Computed values

Al(111) + 0.9 Br nm⁻² (terrace), etch step *AlBr + *Br → AlBr2(g) (the Al is an adatom, and takes Br from the terrace), 1.10 nm² surface cell; r2SCAN+rVV10 (remark: the saddle may be that of another motion); Al-Br separation at the saddle point (bond formed in the reaction): 3.78 Å; lower limit of the imaginary vibrational frequency at the transition state: 38 cm^-1